Simulation summary

crystal  symmetry  method  remark  effective mass of electrons [m_0]
Ge4TeSe3  R3m  PBEsol  doubtful: the gap is so narrow that the bands may be inverted  0.37